Computed values

Crystal	System	Method	Shortest Ag-Mo distance from the solute [Å]	Bader charge of the Ag solute [e]	Voronoi volume of the Ag solute [Å³]
Ag at a Σ = 11 (332)[1$\bar{1}$0] symmetric tilt GB in body-centred cubic Mo	most stable site, one solute atom per 0.93 nm²	DFT-r2SCAN	2.59	-0.80	16.2